Computed values

- ordered Hf0.5Ti0.5Al2 [F-43m], Ti_Hf⁰, 48-atom supercell, referenced to the pure elements: PBEsol E_f 0.38 eV